First-principles data

We ran r2SCAN+rVV10 on W3MoSe2S6 (P3m1) (at 600 K) and found that its lattice contribution to the thermal conductivity parallel to a is 61 W/m·K, its κL along b is 61 W/m·K and its c-axis phonon thermal conductivity kph is 0.43 W/m·K.

When BiSbTe (Pnma) (temperature: 300 K) is calculated with r2SCAN+rVV10, the lattice heat conductivity is 1.2 W/m·K, the lattice thermal conductivity κ_pure of isotopically pure material is 1.2 W/m·K, the phonon thermal conductivity for a grain size of 100 nm is 0.95 W/m·K, the lattice thermal diffusivity is 0.98 mm²/s, the CV is 1.23 MJ/(m³ K) and the heat-capacity-weighted mean anharmonic linewidth relative to frequency (%) is 2.4.

We ran DFT (r2SCAN) on MgMnMo2N4 (P2/c) (temperature: 600 K) and found that its lattice contribution to the thermal conductivity parallel to a is 4.4 W/m·K, its κL along b is 17 W/m·K and its c-axis phonon thermal conductivity kph is 16 W/m·K.

When BeIn2Se4 (I-42m) (temperature: 600 K) is calculated with r2SCAN+rVV10, the lattice contribution to the thermal conductivity parallel to a is 3.0 W/m·K, the κL along b is 3.0 W/m·K and the c-axis phonon thermal conductivity kph is 3.5 W/m·K.

When wurtzite MgSe (temperature: 300 K) is calculated with r2SCAN+rVV10, the lattice contribution to the thermal conductivity parallel to a is 22 W/m·K, the κL along b is 22 W/m·K and the c-axis phonon thermal conductivity kph is 26 W/m·K.

We ran r2SCAN+rVV10 on Zn2In2S5 (P6_3mc) (temperature: 600 K) and found that its lattice heat conductivity is 1.6 W/m·K, its lattice thermal conductivity κ_pure of isotopically pure material is 1.6 W/m·K, its phonon thermal conductivity for a grain size of 100 nm is 1.3 W/m·K, its lattice thermal diffusivity is 0.88 mm²/s, its CV is 1.86 MJ/(m³ K) and its heat-capacity-weighted mean anharmonic linewidth relative to frequency (%) is 7.9.

We ran r2SCAN+rVV10 on CsErZnSe3 (Cmcm) (temperature: 600 K) and found that its lattice contribution to the thermal conductivity parallel to a is 1.3 W/m·K, its κL along b is 0.36 W/m·K and its c-axis phonon thermal conductivity kph is 0.76 W/m·K.

When SrNb2O4 (Pbcm) (temperature: 300 K) is calculated with DFT (r2SCAN), the lattice contribution to the thermal conductivity parallel to a is 29 W/m·K, the κL along b is 8.8 W/m·K and the c-axis phonon thermal conductivity kph is 25 W/m·K.

When SrCaZnF6 (P-31c) (at 300 K) is calculated with DFT (r2SCAN), the lattice heat conductivity is 2.2 W/m·K, the lattice thermal conductivity κ_pure of isotopically pure material is 2.2 W/m·K, the phonon thermal conductivity for a grain size of 100 nm is 1.9 W/m·K, the lattice thermal diffusivity is 0.92 mm²/s, the CV is 2.37 MJ/(m³ K) and the heat-capacity-weighted mean anharmonic linewidth relative to frequency (%) is 4.3.

When BaW2O6 (C2/m) (temperature: 600 K) is calculated with r2SCAN+U, the lattice contribution to the thermal conductivity parallel to a is 2.2 W/m·K, the κL along b is 2.3 W/m·K and the c-axis phonon thermal conductivity kph is 1.2 W/m·K.

When zircon-type LuPO4 (temperature: 600 K) is calculated with DFT (r2SCAN), the lattice contribution to the thermal conductivity parallel to a is 6.8 W/m·K, the κL along b is 6.8 W/m·K and the c-axis phonon thermal conductivity kph is 9.0 W/m·K.

When YSc3S6 (P21/m) (at 300 K) is calculated with DFT (r2SCAN), the lattice contribution to the thermal conductivity parallel to a is 1.8 W/m·K, the κL along b is 4.7 W/m·K and the c-axis phonon thermal conductivity kph is 2.8 W/m·K.

We ran r2SCAN+rVV10 on KCdAs (P4/nmm) (temperature: 300 K) and found that its lattice contribution to the thermal conductivity parallel to a is 2.5 W/m·K, its κL along b is 2.5 W/m·K and its c-axis phonon thermal conductivity kph is 1.3 W/m·K.

We ran r2SCAN+rVV10 on Cr2SeS3 (P3m1) (temperature: 300 K) and found that its lattice contribution to the thermal conductivity parallel to a is 54 W/m·K, its κL along b is 54 W/m·K and its c-axis phonon thermal conductivity kph is 1.1 W/m·K.

When MgZnGeO4 (P4_122) (temperature: 600 K) is calculated with DFT (r2SCAN), the lattice contribution to the thermal conductivity parallel to a is 7.7 W/m·K, the κL along b is 7.7 W/m·K and the c-axis phonon thermal conductivity kph is 8.4 W/m·K.

We ran DFT (r2SCAN) on InTa7O19 (P-6c2) (temperature: 300 K) and found that its lattice contribution to the thermal conductivity parallel to a is 1.3 W/m·K, its κL along b is 1.3 W/m·K and its c-axis phonon thermal conductivity kph is 1.9 W/m·K.

We ran DFT (r2SCAN) on BaCaMg2Ge2 (P-3m1) (temperature: 300 K) (remark: metallic, and in good metals electrons carry most of the heat; the lattice part leaves out scattering by electrons, so may be too high) and found that its lattice heat conductivity is 1.1 W/m·K, its lattice thermal conductivity κ_pure of isotopically pure material is 1.2 W/m·K, its phonon thermal conductivity for a grain size of 100 nm is 0.96 W/m·K, its lattice thermal diffusivity is 0.77 mm²/s, its CV is 1.48 MJ/(m³ K) and its heat-capacity-weighted mean anharmonic linewidth relative to frequency (%) is 6.9.

We ran DFT (r2SCAN) on olivine-type LiScSiO4 (temperature: 300 K) and found that its lattice contribution to the thermal conductivity parallel to a is 4.0 W/m·K, its κL along b is 5.5 W/m·K and its c-axis phonon thermal conductivity kph is 5.0 W/m·K.

When MnPt3O6 (Cmmm) (temperature: 300 K) is calculated with r2SCAN+U, the lattice heat conductivity is 32 W/m·K, the lattice thermal conductivity κ_pure of isotopically pure material is 32 W/m·K, the phonon thermal conductivity for a grain size of 100 nm is 14 W/m·K, the lattice thermal diffusivity is 12 mm²/s, the CV is 2.67 MJ/(m³ K) and the heat-capacity-weighted mean anharmonic linewidth relative to frequency (%) is 0.75.

When Tb2GeB2O8 (Pbcn) (temperature: 300 K) is calculated with DFT (r2SCAN), the lattice heat conductivity is 6.0 W/m·K, the lattice thermal conductivity κ_pure of isotopically pure material is 6.1 W/m·K, the phonon thermal conductivity for a grain size of 100 nm is 3.8 W/m·K, the lattice thermal diffusivity is 2.4 mm²/s, the CV is 2.53 MJ/(m³ K) and the heat-capacity-weighted mean anharmonic linewidth relative to frequency (%) is 1.1.

We ran r2SCAN+rVV10 on SmOBr (P4/nmm) (temperature: 600 K) and found that its lattice heat conductivity is 3.2 W/m·K, its lattice thermal conductivity κ_pure of isotopically pure material is 3.2 W/m·K, its phonon thermal conductivity for a grain size of 100 nm is 2.8 W/m·K, its lattice thermal diffusivity is 1.6 mm²/s, its CV is 1.95 MJ/(m³ K) and its heat-capacity-weighted mean anharmonic linewidth relative to frequency (%) is 3.3.

We ran r2SCAN+U on NiPt2O6 (P-31m) (temperature: 300 K) (remark: metallic, and in good metals electrons carry most of the heat; the lattice part leaves out scattering by electrons, so may be too high) and found that its lattice heat conductivity is 21 W/m·K, its lattice thermal conductivity κ_pure of isotopically pure material is 21 W/m·K, its phonon thermal conductivity for a grain size of 100 nm is 12 W/m·K, its lattice thermal diffusivity is 7.2 mm²/s, its CV is 2.86 MJ/(m³ K) and its heat-capacity-weighted mean anharmonic linewidth relative to frequency (%) is 0.64.

We ran r2SCAN+rVV10 on Pt2SeS3 (C2/m) (temperature: 300 K) and found that its lattice contribution to the thermal conductivity parallel to a is 38 W/m·K, its κL along b is 110 W/m·K and its c-axis phonon thermal conductivity kph is 82 W/m·K.

When 2H-MoS2 (P63/mmc) (at 300 K) is calculated with r2SCAN+rVV10, the lattice heat conductivity is 66 W/m·K, the lattice thermal conductivity κ_pure of isotopically pure material is 78 W/m·K, the phonon thermal conductivity for a grain size of 100 nm is 27 W/m·K, the lattice thermal diffusivity is 35 mm²/s, the CV is 1.90 MJ/(m³ K) and the heat-capacity-weighted mean anharmonic linewidth relative to frequency (%) is 0.21. Experimentally, MoS2 (P63/mmc) has a thermal conductivity of 52 W/(m K) (298 K, few-layer).